Simulation summary

Compound  Space group  Case  Theory  Remark  Result
orthorhombic YZr$_{2}$F$_{11}$  Ibam  (100) slab, terminated by F (out of ZrF), with 2 F, Zr (out of ZrF) and 2 F beneath  DFT (r2SCAN)  -  surface relaxation Δz of the outer F atoms (relative to the slab center, outward positive) 0.33 Å
rhombohedral VSiF$_{6}$  R$\bar{3}$  (01$\bar{1}$2) slab, F-terminated, with 2 F beneath  r2SCAN+U  -  surface LUMO depth below the bulk conduction band minimum 1.05 eV; direction-averaged surface stress (tensile positive) 0.4 N/m
cubic Ba$_{2}$ZrTiO$_{6}$  Fm$\bar{3}$m  substitutional Mn on the Zr site ($\mathrm{Mn_{Zr}}$)  r2SCAN with HSE06 band edges  further charges may be stable  no. of unpaired electrons for defect charge +3 4; no. of unpaired electrons for defect charge +2 1; no. of unpaired electrons for defect charge 0 3; no. of unpaired electrons for defect charge -1 4; no. of unpaired electrons for defect charge -2 5
monoclinic LiBS$_{2}$O$_{8}$  Pc  (001) slab, terminated by a half-occupied layer of O, with a half-occupied layer of O and S beneath, from the bulk band edges  hybrid DFT (HSE06)  -  ionization potential (IP) 10.82 eV
beta-gallium oxide  -  Mg–H defect pair ($\mathrm{Mg_{Ga}}$–$\mathrm{H_{i}}$)  PBE0  -  pair binding energy for $\mathrm{Mg_{Ga}}^{0}$ + $\mathrm{H_{i}}^{+}$ → ($\mathrm{Mg_{Ga}}$–$\mathrm{H_{i}}$)$^{+}$ (isolated defects minus complex) 0.36 eV; pair binding energy for $\mathrm{Mg_{Ga}}^{-}$ + $\mathrm{H_{i}}^{+}$ → ($\mathrm{Mg_{Ga}}$–$\mathrm{H_{i}}$)$^{0}$ (isolated defects minus complex) 0.66 eV
tetragonal Cd$_{2}$SeS  I$\bar{4}$2d  (110) slab, Cd$_{2}$SeS-terminated, with Cd$_{2}$SeS beneath, from the bulk band edges  r2SCAN+rVV10  -  ionization potential (IP) 6.14 eV
hexagonal chromium titanium aluminum carbide  P6$_{3}$/mmc  neutral C vacancy defect ($\mathrm{Vac_{C}}$), C-rich  DFT (r2SCAN)  -  formation energy 1.36 eV
half-Heusler titanium cobalt antimonide  -  substitutional Ge on the Sb site ($\mathrm{Ge_{Sb}}$)  r2SCAN with HSE06 band edges  -  acceptor ionization energy (-/0) 0.03 eV; acceptor level (-/0) below E$_{c}$ 1.38 eV
monoclinic hafnium oxide  -  Ba–Ca defect pair ($\mathrm{Ba_{Hf}}$–$\mathrm{Ca_{Hf}}$)  DFT (r2SCAN)  -  pair binding energy for $\mathrm{Ba_{Hf}}^{2-}$ + $\mathrm{Ca_{Hf}}^{2-}$ → ($\mathrm{Ba_{Hf}}$–$\mathrm{Ca_{Hf}}$)$^{4-}$ (isolated defects minus complex) -0.47 eV
rutile manganese dioxide  -  (100) slab, O-terminated, with Mn beneath, from the bulk band edges  r2SCAN+U  -  ionization potential (IP) 7.77 eV
orthorhombic barium monogermanide  Cmcm  (001) slab, BaGe-terminated, with BaGe beneath  DFT (r2SCAN)  -  surface energy per unit area 0.49 J m⁻²
NaCl-type neodymium bismuthide  -  (110) slab, terminated by a half-occupied layer of NdBi, with NdBi beneath  r2SCAN+rVV10  -  surface relaxation Δz of the outer Nd atoms (relative to the slab center, outward positive) -0.26 Å; surface relaxation Δz of the outer Bi atoms (relative to the slab center, outward positive) 0.03 Å